## ZrWN [P4/nmm]
LAK results
remark: doubtful: it includes the strain energy of another functional's geometry
enthalpy of formation: -0.12 eV/atom

## Li1 P1 Sn1 [P4/nmm]
RPBE results
remark: doubtful: it includes the strain energy of another functional's geometry
enthalpy of formation: -0.05 eV/atom

## Ag3 Au1 Mg4 Sb4 [P4̄3m]
PBEsol results
enthalpy of formation: -0.30 eV/atom

## AlB2-type TaB2 [P6/mmm]
r2SCAN results
enthalpy of formation: -0.67 eV/atom
experimental value: formation enthalpy = -50 kcal/mol, or -0.723 eV/atom (298 K)